{"formula": "Ni", "case": "slab cut parallel to the (111) plane, thickness t ≈ 12 Å", "xc": "PBE", "net magnetic moment [μB per atom]": 0.66}
{"formula": "CoFe", "sg": "Imma", "xc": "PBE", "net magnetic moment [μB per atom]": 2.23, "measured": "CoFe (phase not stated): saturation moment per atom = 2.4 μB (293 K)"}
{"formula": "bcc Fe", "sg": "Im-3m", "case": "(110) surface, 11.9 Å film", "xc": "PBE", "net magnetic moment [μB per atom]": 2.26}